First-principles data

Formula  Space group  Theory  Energy of formation [eV/atom]
rhombohedral HfU3Tl2O12  R-3m, #166  r²SCAN  -2.93
triclinic Pu2K3O5F2  P-1, #2  r2SCAN+U  -2.96
tetragonal Pt8Nb  I4/mmm, #139  r²SCAN  -0.41
triclinic Zn2(BO3)(OH)·H2O  P1, #1  r2SCAN+rVV10  -1.62
orthorhombic NpAuCsS3  Cmcm, #63  r2SCAN+rVV10  -1.42
tetragonal Al4Cu3Pd  P4/mmm, #123  r²SCAN  -0.38
Pd9Sb2Te  P4/mmm  r²SCAN  -0.29
NaNpTaO6  P-31c  r2SCAN+U  -2.85
cubic AmCu6O8Cl  Fm-3m, #225  r2SCAN+U  -1.24
monoclinic C12H14CdI2N2  C2/c, #15  r2SCAN+rVV10  -0.14
orthorhombic Ru6Nb5Ta  Immm, #71  r²SCAN  -0.34
Cs3Rb4AgF8  C2/m  r²SCAN  -2.61
YScAs  P4/nmm  r²SCAN  -1.18
tetragonal BiSn4In15  P4/mmm, #123  r²SCAN  0.06
rhombohedral In2Mg2LaSr2  R-3m, #166  r²SCAN  -0.39
monoclinic Ti4CN  P2/m, #10  r²SCAN  -1.07